Calculated properties

crystalline Ru3Nb in contact with HfO2 by DFT (r2SCAN) (remark: a learned potential made the glass) -> work function of the parted electrode 4.448 eV, unrelaxed work of separation 2.562 J/m²
crystalline Ti3Au in contact with HfO2, with 4.5 O/nm² at the interface by DFT (r2SCAN) (remark: a learned potential made the glass) -> work function of the parted electrode 4.116 eV, unrelaxed work of separation 3.894 J/m²